Task: estimate the r²SCAN result for a-Al26.7La17.8O32.7N22.7 (remark: a learned potential made the glass).
Answer: low-frequency dielectric constant 17.5

Task: estimate the r2SCAN+rVV10 result for a-Si26.9Y11.5O42.5N19.1 (remark: a learned potential made the glass).
Answer: material density 3.547 g/cm3, modulus of elasticity 116 GPa, average number of nearest neighbors per cation 4.71, bond length (mean) 1.944 Å and formation energy per atom -2.60 eV/atom

Task: estimate the r2SCAN+rVV10 result for a-Zr-Si-La-Hf-O (cation ratio Zr:Si:La:Hf = 32:28:22:18) (remark: a learned potential made the glass).
Answer: material density 5.571 g/cm3, modulus of elasticity 103 GPa, average number of nearest neighbors per cation 5.86, bond length (mean) 2.137 Å and formation energy per atom -3.51 eV/atom

Task: estimate the r2SCAN+rVV10 result for a-Si-Li-Na-O (cation ratio Si:Li:Na = 63:25:12) (remark: a learned potential made the glass).
Answer: material density 2.305 g/cm3, modulus of elasticity 63.5 GPa, average number of nearest neighbors per cation 4.06, bond length (mean) 1.825 Å and formation energy per atom -2.82 eV/atom

Q: What does r2SCAN+rVV10 give for amorphous germanium-antimony-selenium (49 at.% Ge, 18 at.% Sb and 33 at.% Se) (remark: a learned potential made the glass)?
A: The material density is 5.142 g/cm3, the modulus of elasticity is 38.6 GPa, the ⟨CN⟩ is 3.24, the bond length (mean) is 2.557 Å and the formation energy per atom is -0.00995 eV/atom.

Task: estimate the r2SCAN+rVV10 result for a-ITZO (Zn:Sn:In = 63:22:15) (remark: a learned potential made the glass).
Answer: material density 6.077 g/cm3, modulus of elasticity 108 GPa, average number of nearest neighbors per cation 4.84, bond length (mean) 2.044 Å and formation energy per atom -1.65 eV/atom

Task: estimate the r2SCAN with HSE06's shift result for amorphous In52Sn29W19 oxide (remark: a learned potential made the glass).
Answer: computed Tauc optical gap 3.17 eV and refractive index n at λ = 633 nm 2.075

Q: What does r2SCAN+D3 give for amorphous germanium-arsenic-tellurium (23 at.% Ge, 19 at.% As and 58 at.% Te) (remark: a learned potential made the glass)?
A: The computed band gap E_g excluding band-tail states is 1.04 eV.

Q: What does r2SCAN with HSE06's shift give for amorphous Nb-doped TiO2 (15 cation % Nb) (remark: a learned potential made the glass)?
A: The computed Tauc optical gap is 3.98 eV and the refractive index n at λ = 633 nm is 2.413.

Q: What does r²SCAN give for amorphous Al39B38Si23 oxynitride with 47% N (remark: a learned potential made the glass)?
A: The low-frequency dielectric constant is 6.97.

Task: estimate the r2SCAN+rVV10 result for amorphous germanium-selenium (41 at.% Ge and 59 at.% Se) (remark: a learned potential made the glass).
Answer: material density 4.482 g/cm3, modulus of elasticity 21.2 GPa, ⟨CN⟩ 2.79, bond length (mean) 2.423 Å and formation energy per atom -0.171 eV/atom

Task: estimate the r2SCAN with HSE06's shift result for a-IGO (In:Ga = 57:43) (remark: a learned potential made the glass).
Answer: refractive index n at λ = 633 nm 2.025

Task: estimate the r2SCAN+rVV10 result for a-Hf-Ta-Ba-O (cation ratio Hf:Ta:Ba = 61:31:8) (remark: a learned potential made the glass).
Answer: material density 8.643 g/cm3, modulus of elasticity 128 GPa, average number of nearest neighbors per cation 6.48, bond length (mean) 2.155 Å and formation energy per atom -3.49 eV/atom

Q: What does r2SCAN with HSE06's shift give for amorphous Al39Zr39Ga17Ti5 oxide (remark: a learned potential made the glass)?
A: The computed Tauc optical gap is 4.83 eV and the refractive index n at λ = 633 nm is 1.968.

Q: What does r²SCAN give for amorphous Ti36Nb33Al31 oxide (remark: a learned potential made the glass)?
A: The low-frequency dielectric constant is 18.6.

Task: estimate the r²SCAN result for iron-chromium-silicon-phosphorus metallic glass (58 at.% Fe, 10 at.% Cr, 11 at.% Si and 21 at.% P) (remark: a learned potential made the glass).
Answer: material density 6.514 g/cm3, ⟨CN⟩ 11.6, bond length (mean) 2.552 Å and formation energy per atom -0.128 eV/atom